PW91 run on Pb3Sn(0001) [P63/mmc], t_film = 5.6 Å finished: work function Φ = 3.98 eV
r²SCAN run on NiPtSi2(0 1 0) [Pmc21], t_film = 5.8 Å finished: work function Φ = 4.74 eV
LDA run on Cu2Ni, slab cut parallel to the (010) plane, around 11 Å in thickness finished: work function Φ = 5.12 eV
LDA run on 1T-Se2Ti [P-3m1], nanosheet, 2 monolayers finished: work function Φ = 5.49 eV
PBE run on CNb2Si(1 1 0) [P4/mmm], t_film = 4.8 Å finished: work function Φ = 4.53 eV
PBEsol run on AgAsCa(11-20) [P63/mmc], t_film = 11.1 Å (remark: doubtful) finished: work function Φ = 4.08 eV
PBEsol run on α-MoSi2(0 0 1) [I4/mmm], t_film = 15.7 Å finished: work function Φ = 4.49 eV; vs experimental value: MoSi2 (I4/mmm): work function 4.5 eV (approximate mid-value of reported values)
PBEsol run on NbP [I41md], (110) surface, 3.5 Å film finished: work function Φ = 4.35 eV
PBE run on Li3Cd [Fm-3m], (110) surface, 9.3 Å film finished: work function Φ = 3.29 eV
PBE run on Cr2CN [P-3m1], (0001) surface, 8.1 Å film finished: work function Φ = 4.16 eV
PBE run on TaTiW2(0 1 0) [Cmm2], t_film = 9.2 Å finished: work function Φ = 4.69 eV
PBEsol run on BiGaMg4(11-20) [R-3m], t_film = 9.3 Å finished: work function Φ = 3.66 eV
LDA run on BW2(1 0 1) [I4/mcm], t_film = 3.6 Å finished: work function Φ = 4.03 eV
PBE run on AuPdSn8, slab cut parallel to the (010) plane, thickness ≈ 12 Å, indices referred to the ordered cell, In substituted for the outermost Sn finished: work function Φ = 3.97 eV
r²SCAN run on Co5Fe2, slab cut parallel to the (100) plane, slab thickness ca. 8 Å, Miller indices {310} referred to the underlying cubic lattice finished: work function Φ = 4.16 eV
PBE+rVV10L run on Ag, (0001) film, about 14 Å thick, with Cu for the outermost Ag finished: work function Φ = 4.39 eV
PBEsol run on L11 CuNi(11-20), t_film = 6.2 Å finished: work function Φ = 4.65 eV
PBE run on Ga8LaNa(0 1 0) [C2/m], t_film = 4.4 Å finished: work function Φ = 4.01 eV
PBE run on In [Cmce], (001) surface, 5.1 Å film finished: work function Φ = 4.02 eV; vs experimental value: In (tetragonal, I4/mmm): work function 4.12 eV
LDA run on orthorhombic PtSi [Pnma], (001) surface, 12.0 Å film finished: work function Φ = 4.93 eV; vs experimental value: PtSi (Pnma): work function 4.97 eV
PBEsol run on CoIr(0 0 1) [C2/m], t_film = 12.9 Å finished: work function Φ = 5.24 eV
PBEsol run on B2Ta, slab cut parallel to the (11-20) plane, around 9 Å in thickness finished: work function Φ = 4.81 eV
PBEsol run on NTa, slab cut parallel to the (11-20) plane, about 10 Å thick, with vanadium in place of the outermost tantalum finished: work function Φ = 4.15 eV
LDA run on PdS2(0 1 0) [Pbca], t_film = 8.4 Å finished: work function Φ = 5.15 eV